Simulation summary

TiPd6Sn in P4/mmm, tetragonal by r²SCAN → λ_dip (reflectance) 400 nm, R at the reflectance dip 61 %
HfPdSb in Pnma, orthorhombic by r²SCAN → λ_dip (reflectance) 440 nm, R at the reflectance dip 44 %
Y2AgAl in Fm-3m, cubic by r²SCAN → λ_dip (reflectance) 400 nm, R at the reflectance dip 40 %
Y5NS5 in C2/m, monoclinic by r²SCAN → λ_dip (reflectance) 570 nm, R at the reflectance dip 6 %
ScTiIrZn in F-43m, cubic by r²SCAN → λ_dip (reflectance) 470 nm, R at the reflectance dip 31 %
LiNb4O6 in Pmmm, orthorhombic by r²SCAN → λ_dip (reflectance) 480 nm, R at the reflectance dip 36 %
YPd2Ga in R-3m, rhombohedral by r²SCAN → λ_dip (reflectance) 400 nm, R at the reflectance dip 33 %
La3RhAuO in P21/m, monoclinic by r²SCAN → λ_dip (reflectance) 510 nm, R at the reflectance dip 37 %
Ti2FePd in P4/mmm, tetragonal by r²SCAN → λ_dip (reflectance) 450 nm, R at the reflectance dip 47 %
LaRu2Ge2B in P4/mmm by r²SCAN → λ_dip (reflectance) 520 nm, R at the reflectance dip 39 %
Sc6As2TeS3 in C2/m, monoclinic by r²SCAN → λ_dip (reflectance) 670 nm, R at the reflectance dip 26 %
Ti2Pd9Al in P4/mmm, tetragonal by r²SCAN → λ_dip (reflectance) 460 nm, R at the reflectance dip 60 %